Calculations on HfBa<sub>4</sub>As<sub>4</sub> (space group P4<sub>2</sub>/nmc) (at 300 K) with r²SCAN+rVV10 yield a lattice thermal conductivity of 1.3 W/m·K, a lattice thermal conductivity without isotope scattering of 1.3 W/m·K, a lattice thermal conductivity at a grain size of 100 nm of 0.90 W/m·K, a lattice thermal diffusivity α<sub>L</sub> of 1.1 mm²/s, a volumetric heat capacity at constant volume of 1.15 MJ/(m³ K) and a C<sub>v</sub>-weighted anharmonic phonon linewidth as % of frequency of 2.5. With r²SCAN+rVV10, we obtain for AgP<sub>15</sub> (space group P-1) (at 300 K) a lattice thermal conductivity κ<sub>L</sub> in the a direction of 2.0 W/m·K, a LTC along the b-axis of 4.1 W/m·K and a lattice thermal conductivity along [001] of 1.4 W/m·K. Calculations on AsP (space group R-3m) (at 300 K) with r²SCAN+rVV10 (remark: metallic, and in good metals electrons carry most of the heat; the lattice part leaves out scattering by electrons, so may be too high) yield a lattice thermal conductivity κ<sub>L</sub> in the a direction of 30 W/m·K, a LTC along the b-axis of 30 W/m·K and a lattice thermal conductivity along [001] of 1.4 W/m·K. With DFT-r2SCAN, we obtain for Sc<sub>2</sub>Gd<sub>2</sub>BaO<sub>7</sub> (space group P4<sub>2</sub>/mnm) (at 600 K) a lattice thermal conductivity κ<sub>L</sub> in the a direction of 2.2 W/m·K, a LTC along the b-axis of 2.2 W/m·K and a lattice thermal conductivity along [001] of 2.1 W/m·K. With DFT-r2SCAN, we obtain for 2H-SiC (space group P63mc) (at 300 K) a lattice thermal conductivity κ<sub>L</sub> in the a direction of 500 W/m·K, a LTC along the b-axis of 500 W/m·K and a lattice thermal conductivity along [001] of 430 W/m·K. When SiC (4H, P63mc) is measured, the thermal conductivity is 345 W/(m K) (single crystal, along c, 300 K, semi-insulating). When SiC (hexagonal α, P63mc) is measured, the thermal conductivity is 490 W/(m K) (single crystal, in the basal plane, 298 K). With r²SCAN+U, we obtain for CrGaTeO<sub>6</sub> (space group P4<sub>2</sub>nm) (at 300 K) a lattice thermal conductivity of 27 W/m·K, a lattice thermal conductivity without isotope scattering of 28 W/m·K, a lattice thermal conductivity at a grain size of 100 nm of 13 W/m·K, a lattice thermal diffusivity α<sub>L</sub> of 9.6 mm²/s, a volumetric heat capacity at constant volume of 2.82 MJ/(m³ K) and a C<sub>v</sub>-weighted anharmonic phonon linewidth as % of frequency of 0.77. Calculations on AlIn<sub>7</sub>As<sub>8</sub> (space group F-43m) (at 300 K) with r²SCAN+rVV10 yield a lattice thermal conductivity of 16 W/m·K, a lattice thermal conductivity without isotope scattering of 16 W/m·K, a lattice thermal conductivity at a grain size of 100 nm of 5.3 W/m·K, a lattice thermal diffusivity α<sub>L</sub> of 11 mm²/s, a volumetric heat capacity at constant volume of 1.43 MJ/(m³ K) and a C<sub>v</sub>-weighted anharmonic phonon linewidth as % of frequency of 0.81. With r²SCAN+U, we obtain for PdCoCuO<sub>4</sub> (space group Imma) (at 600 K) a lattice thermal conductivity κ<sub>L</sub> in the a direction of 8.2 W/m·K, a LTC along the b-axis of 8.9 W/m·K and a lattice thermal conductivity along [001] of 8.5 W/m·K. Calculations on Pt<sub>8</sub>Ti (space group I4/mmm) (at 600 K) with DFT-r2SCAN (remark: metallic, and in good metals electrons carry most of the heat; by r2SCAN, their part is 60 W/(m K) at 300 K; the lattice part leaves out scattering by electrons, so may be too high) yield a lattice thermal conductivity κ<sub>L</sub> in the a direction of 2.5 W/m·K, a LTC along the b-axis of 2.5 W/m·K and a lattice thermal conductivity along [001] of 2.9 W/m·K. With r²SCAN+rVV10, we obtain for beta-zirconium nitride bromide (at 300 K) a lattice thermal conductivity κ<sub>L</sub> in the a direction of 19 W/m·K, a LTC along the b-axis of 19 W/m·K and a lattice thermal conductivity along [001] of 1.7 W/m·K. Calculations on ZnGeO<sub>3</sub> (zinc metagermanate) (space group C2/c) (at 300 K) with DFT-r2SCAN yield a lattice thermal conductivity of 4.4 W/m·K, a lattice thermal conductivity without isotope scattering of 4.4 W/m·K, a lattice thermal conductivity at a grain size of 100 nm of 3.1 W/m·K, a lattice thermal diffusivity α<sub>L</sub> of 1.6 mm²/s, a volumetric heat capacity at constant volume of 2.77 MJ/(m³ K) and a C<sub>v</sub>-weighted anharmonic phonon linewidth as % of frequency of 2.7. With r²SCAN+rVV10, we obtain for IrGaS<sub>3</sub> (space group P2<sub>1</sub>/m) (at 300 K) a lattice thermal conductivity κ<sub>L</sub> in the a direction of 13 W/m·K, a LTC along the b-axis of 34 W/m·K and a lattice thermal conductivity along [001] of 2.1 W/m·K.